DFT results

Crystal  Space group  System  Method  Remark  Result
sapphire (Al2O3)  -  hydrogen interstitial defect complexed with a hydrogen interstitial defect, charge +2, atom: Al with 6 O at 1.80 to 2.02 Å, part of the defect  PBEsol ΔSCF on r2SCAN geometries  such values missed their lab check, which had only other elements  core-level Al 2p binding-energy shift (relative to the perfect crystal) 1.01 eV
Al2O3 on the As-terminated In0.5Ga0.5As(001) surface  -  Al atom (bonded to 4 O at 1.77 to 1.78 Å; 4.5 Å into the amorphous Al2O3 from the interface) in a stack  HSE06 ΔSCF  atoms' shifts narrowly missed their lab check; one small model of the interface; the alloy is an ordered stand-in; the frozen core made Al's shifts 12% off in test molecules  core-level Al 2p binding-energy shift (relative to the mean line inside the amorphous Al2O3) 0.20 eV
amorphous SiO2 with an amorphous Al2O3 overlayer  -  Al atom (bonded to 4 O at 1.73 to 1.78 Å; 4.8 Å from the defect's centre; 0.9 Å into the amorphous Al2O3 from the interface) at interstitial H (charge -1; 0.5 Å into the amorphous Al2O3 from the interface) in a stack  PBEsol ΔSCF on HSE06 geometries  atoms' shifts narrowly missed their lab check; one small model of the interface; includes a wider rearrangement of the stack; the frozen core made Al's shifts 12% off in test molecules; not converged with the cell's size  core-level Al 2p binding-energy shift (relative to the same atom without the defect) -0.32 eV; initial-state part of the Al 2p shift (relative to the same atom without the defect) -0.31 eV
Al0.25Ga0.75N(0001) with an overlayer of Al2O3  -  Al atom (bonded to 2 O at 1.78 to 1.87 Å and 2 N at 1.79 to 1.85 Å; 1.7 Å from the defect's centre; 0.7 Å into the amorphous Al2O3 from the interface at the N face (000-1) of Al0.25Ga0.75N) at an O vacancy (charge 0; 1.1 Å into the amorphous Al2O3 from the interface at the N face (000-1) of Al0.25Ga0.75N) in a stack  HSE06 ΔSCF  atoms' shifts narrowly missed their lab check; one small model of the interface; the glass has partly ordered; atoms move off their sites; the frozen core made Al's shifts 12% off in test molecules  core-level Al 2p binding-energy shift (relative to the same atom without the defect) -0.89 eV
monoclinic InGaZnO4  #10  nitrogen-for-oxygen substitution complexed with an aluminum-for-zinc substitution, Ga and Zn ordered in rows, charge 0, on the O site with 2 Ga at 1.89 to 1.90 Å and 2 Zn at 1.99 to 2.34 Å, atom: Al with 4 O at 1.82 to 1.93 Å and 1 N at 1.99 Å, part of the defect  PBEsol ΔSCF on r2SCAN geometries  such values missed their lab check, which had only other elements  core-level Al 2p binding-energy shift (relative to Al on Ga's site at charge 0) -0.20 eV
monoclinic HfO2  P21/c  Al on Hf's site next to a vacancy of O, charge -1, on the O site with 4 Hf at 2.14 to 2.25 Å, atom: Al with 5 O at 1.85 to 2.05 Å, part of the defect  HSE06 ΔSCF on r2SCAN geometries  such values missed their lab check, which had only other elements  core-level Al 2p binding-energy shift (relative to Al on Hf's site at charge -1) -0.28 eV
Al2O3 on the In-terminated InAs(001) surface  -  Al atom (bonded to 4 O at 1.69 to 1.85 Å; 1.8 Å into the amorphous Al2O3 from the interface) in a stack  PBEsol ΔSCF on HSE06 geometries  atoms' shifts narrowly missed their lab check; one small model of the interface; the frozen core made Al's shifts 12% off in test molecules  core-level Al 2p binding-energy shift (relative to the mean line inside the amorphous Al2O3) -0.20 eV; initial-state part of the Al 2p shift (relative to the mean line inside the amorphous Al2O3) -0.02 eV; final-state (screening) part of the Al 2p shift (relative to the mean line inside the amorphous Al2O3) -0.18 eV
w-AlN  -  oxygen-for-nitrogen substitution complexed with an oxygen-for-nitrogen substitution, charge -2, atom: Al with 1 O at 1.72 Å, 2 N at 1.90 to 1.91 Å and 1 Al at 2.53 Å, 1.7 Å from the defect  r2SCAN ΔSCF  such values missed their lab check, which had only other elements  core-level Al 2p binding-energy shift (relative to the perfect crystal) -2.38 eV; initial-state part of the Al 2p shift (relative to the perfect crystal) -1.98 eV; final-state (screening) part of the Al 2p shift (relative to the perfect crystal) -0.40 eV
TaN(001)/a-Al2O3/TaN(001) (+4.8 O/nm²)  -  Al atom (bonded to 4 O at 1.75 to 1.79 Å; 5.0 Å into the amorphous Al2O3 from the electrode's outer plane) in a stack  PBEsol ΔSCF on r2SCAN geometries  atoms' shifts narrowly missed their lab check; one small model of the interface; the stack has a lower, rebuilt form; the shift's zero is unsure by a few tenths of an eV; the frozen core made Al's shifts 12% off in test molecules  core-level Al 2p binding-energy shift (relative to the mean line 3 to 5.5 Å from the metal in the amorphous Al2O3) 0.13 eV; initial-state part of the Al 2p shift (relative to the mean line 3 to 5.5 Å from the metal in the amorphous Al2O3) -0.05 eV; final-state (screening) part of the Al 2p shift (relative to the mean line 3 to 5.5 Å from the metal in the amorphous Al2O3) 0.18 eV
TiN(001)/a-Al2O3/TiN(001) (+5.2 O/nm²)  -  added Al atom (bonded to 5 O at 1.84 to 2.02 Å and 1 N at 2.04 Å; 2.0 Å into the amorphous Al2O3 from the electrode's outer plane) at Al on Ti's site (2.0 Å into the amorphous Al2O3 from the electrode's outer plane) in a stack  PBEsol ΔSCF on r2SCAN geometries  atoms' shifts narrowly missed their lab check; one small model of the interface; the stack has a lower, rebuilt form; includes a wider rearrangement of the stack; atoms move off their sites; the shift's zero is unsure by a few tenths of an eV; the frozen core made Al's shifts 12% off in test molecules  core-level Al 2p binding-energy shift (relative to the mean line 3 to 5.5 Å from the metal in the amorphous Al2O3 without the defect) -0.07 eV; initial-state part of the Al 2p shift (relative to the mean line 3 to 5.5 Å from the metal in the amorphous Al2O3 without the defect) 0.38 eV; final-state (screening) part of the Al 2p shift (relative to the mean line 3 to 5.5 Å from the metal in the amorphous Al2O3 without the defect) -0.45 eV
Al2O3 on (001)-oriented Si  -  Al atom (bonded to 5 O at 1.76 to 1.97 Å; 1.9 Å from the defect's centre; 2.1 Å into the amorphous Al2O3 from the interface) at an O vacancy (charge 0; 0.2 Å into the amorphous Al2O3 from the interface) in a stack  HSE06 ΔSCF  atoms' shifts narrowly missed their lab check; one small model of the interface; includes a wider rearrangement of the stack; the frozen core made Al's shifts 12% off in test molecules  core-level Al 2p binding-energy shift (relative to the mean line inside the amorphous Al2O3 without the defect) -0.27 eV
o-phase Hf0.5Zr0.5O2(100) on an amorphous Al2O3 layer  -  Al atom (bonded to 5 O at 1.80 to 1.91 Å; 3.9 Å into the amorphous Al2O3 from the interface) in a stack  r2SCAN ΔSCF on HSE06 geometries  atoms' shifts narrowly missed their lab check; one small model of the interface; the alloy is an ordered stand-in; the frozen core made Al's shifts 12% off in test molecules  core-level Al 2p binding-energy shift (relative to the mean line inside the amorphous Al2O3) -0.27 eV
4H-SiC  -  carbon-site vacancy complexed with an aluminum-for-silicon substitution, 4H polytype, charge +1, on the C site with 4 Si at 1.89 Å and the Si site with 4 C at 1.88 to 1.89 Å, atom: Al with 3 C at 1.93 Å, part of the defect  HSE06 ΔSCF on r2SCAN geometries  such values missed their lab check, which had only other elements  core-level Al 2p binding-energy shift (relative to Al on Si's site at charge -1) 1.63 eV
rutile GeO2  #136  oxygen-site vacancy complexed with an aluminum-for-germanium substitution, charge +1, atom: Al with 5 O at 1.76 to 1.88 Å, part of the defect  PBEsol ΔSCF on r2SCAN geometries  such values missed their lab check, which had only other elements  core-level Al 2p binding-energy shift (relative to Al on Ge's site at charge -1) 1.00 eV
Al0.25Ga0.75N grown pseudomorphically on GaN(0001)  -  Al atom (bonded to 4 N at 1.90 to 1.91 Å; 3.4 Å from the defect's centre; 1.0 Å into the Al0.25Ga0.75N from the interface at the N face (000-1) of GaN) at interstitial H (charge +1; 0.2 Å into the GaN from the interface at the N face (000-1) of GaN) in a stack  PBEsol ΔSCF on HSE06 geometries  atoms' shifts narrowly missed their lab check; one small model of the interface; the alloy is an ordered stand-in; the frozen core made Al's shifts 12% off in test molecules  core-level Al 2p binding-energy shift (relative to the same atom without the defect) 0.35 eV; initial-state part of the Al 2p shift (relative to the same atom without the defect) 0.35 eV; final-state (screening) part of the Al 2p shift (relative to the same atom without the defect) 0.00 eV
a-Al2O3 on monolayer WSe2  -  Al atom (bonded to 5 O at 1.72 to 2.12 Å; 5.0 Å into the amorphous Al2O3 from the interface) in a stack  r2SCAN ΔSCF on HSE06+D3(BJ) geometries  atoms' shifts narrowly missed their lab check; one small model of the interface; the frozen core made Al's shifts 12% off in test molecules  core-level Al 2p binding-energy shift (relative to the mean line inside the amorphous Al2O3) 0.00 eV
amorphous Al2O3 with an amorphous HfO2 overlayer  -  Al atom (bonded to 4 O at 1.74 to 1.75 Å; 5.6 Å into the amorphous Al2O3 from the interface) in a stack  r2SCAN ΔSCF on HSE06 geometries  atoms' shifts narrowly missed their lab check; one small model of the interface; the frozen core made Al's shifts 12% off in test molecules  core-level Al 2p binding-energy shift (relative to the mean line inside the amorphous Al2O3) -0.28 eV
Al2O3 on the Ga-terminated GaSb(001) surface  -  Al atom (bonded to 5 O at 1.78 to 1.98 Å; 5.5 Å into the amorphous Al2O3 from the interface) in a stack  r2SCAN ΔSCF on HSE06 geometries  atoms' shifts narrowly missed their lab check; one small model of the interface; the frozen core made Al's shifts 12% off in test molecules  core-level Al 2p binding-energy shift (relative to the mean line inside the amorphous Al2O3) 0.63 eV
amorphous InGaZnO4 with an amorphous Al2O3 overlayer  -  Al atom (bonded to 6 O at 1.85 to 2.04 Å; 2.5 Å into the amorphous Al2O3 from the interface) in a stack  HSE06 ΔSCF  atoms' shifts narrowly missed their lab check; one small model of the interface; the frozen core made Al's shifts 12% off in test molecules  core-level Al 2p binding-energy shift (relative to the mean line inside the amorphous Al2O3) -0.16 eV
diamond cubic Si  #227  substitutional sulfur dopant complexed with a substitutional aluminum dopant, charge +1, atom: Al with 3 Si at 2.41 to 2.42 Å and 1 S at 2.49 Å, part of the defect  PBEsol ΔSCF on r2SCAN geometries  such values missed their lab check, which had only other elements; one k-point can split like atoms by about 0.3 eV  core-level Al 2p binding-energy shift (relative to Al on Si's site at charge -1) 1.50 eV
amorphous InGa3Zn2O8 with an amorphous Al2O3 overlayer  -  Al atom (bonded to 4 O at 1.81 to 2.23 Å; 1.6 Å from the defect's centre; 3.7 Å into the amorphous Al2O3 from the interface) at an O vacancy (charge 0; 5.2 Å into the amorphous Al2O3 from the interface) in a stack  HSE06 ΔSCF  atoms' shifts narrowly missed their lab check; one small model of the interface; the frozen core made Al's shifts 12% off in test molecules  core-level Al 2p binding-energy shift (relative to the same atom without the defect) -1.11 eV
amorphous Al2O3 with an amorphous ZrO2 overlayer  -  Al atom (bonded to 4 O at 1.71 to 1.78 Å; 0.2 Å into the amorphous Al2O3 from the interface) in a stack  HSE06 ΔSCF  atoms' shifts narrowly missed their lab check; one small model of the interface; the frozen core made Al's shifts 12% off in test molecules  core-level Al 2p binding-energy shift (relative to the mean line inside the amorphous Al2O3) -0.59 eV
zinc-blende AlAs  #216  silicon-for-aluminum substitution, charge +1, atom: Al with 4 As at 2.45 to 2.50 Å, 4.0 Å from the defect  HSE06 ΔSCF on r2SCAN geometries  such values missed their lab check, which had only other elements  core-level Al 2p binding-energy shift (relative to the perfect crystal) 0.35 eV
Al2O3/SiO2 on Si(001)  -  Al atom (bonded to 4 O at 1.75 to 1.87 Å; 0.7 Å into the amorphous Al2O3 from the SiO2/Al2O3 interface nearest the channel's lower face) in a stack  PBEsol ΔSCF on HSE06 geometries  atoms' shifts narrowly missed their lab check; one small model of the interface; a final state kept from drawing electrons into an empty level; the frozen core made Al's shifts 12% off in test molecules  core-level Al 2p binding-energy shift (relative to the mean line inside the amorphous Al2O3) 0.78 eV; initial-state part of the Al 2p shift (relative to the mean line inside the amorphous Al2O3) 0.72 eV; final-state (screening) part of the Al 2p shift (relative to the mean line inside the amorphous Al2O3) 0.06 eV